| compound | symmetry | system | theory | largest eigenvalue of the on-site force-constant matrix (all other atoms held fixed) [eV/Å²] | on-site force constant along the intermediate principal axis (all other atoms fixed) [eV/Å²] | minimum principal value of the onsite force-constant tensor Φii (all other atoms clamped) [eV/Å²] |
|---|---|---|---|---|---|---|
| 4H-carborundum | P6₃mc, #186 | B–Ga complex (B_Si–Ga_Si), 4H polytype, charge -1, C1 symmetry, atom: the defect's B, with 4 C as neighbours | r²SCAN | 17.0 | 14.9 | 9.10 |
| bixbyite diindium trioxide | Ia-3, #206 | Si–O complex (Si_In–Oᵢ), charge +1, C1 symmetry, atom: the defect's O, with 1 O and 1 Si as neighbours | r²SCAN | 33.2 | 15.3 | 4.24 |
| HfZrO4 | Pc | W on Hf's site next to interstitial O, polar orthorhombic phase, Hf and Zr in alternate (001) planes, charge +2, at a 3-fold site of O, C1 symmetry, atom: the defect's O, with 1 O, 2 Zr and 1 Hf as neighbours | r²SCAN | 29.0 | 17.9 | 5.37 |
| sinoite (disilicon dinitride oxide) | - | B–P complex (B_Si–P_Si), charge 0, C1 symmetry, atom: the defect's P, with 1 O and 3 N as neighbours | r²SCAN | 76.3 | 42.2 | 40.3 |
| 2H-tungsten(IV) selenide | P6₃/mmc, #194 | Cl–P complex (Cl_Se–P_Se), 2H polytype, at the measured lattice, charge 0, C3v symmetry, atom: the defect's P, with 3 W as neighbours | r²SCAN | 15.1 | 12.5 | 12.2 |
| ZB gallium monoarsenide | - | N–O complex (N_As–O_As), charge +1, Cs symmetry, atom: the defect's O, with 3 Ga as neighbours | r²SCAN | 9.16 | 8.79 | 3.74 |